First-principles data

We ran DFT (PBEsol) on CaBi2SnO6 [R3] (-0.5% uniaxial strain along [11-20]) and found that its static dielectric constant is 36. When Tl2PBi [I-42d, no. 122] is calculated with DFT (PBEsol) (remark: without LO-TO splitting), the highest zone-center phonon is 266 cm-1.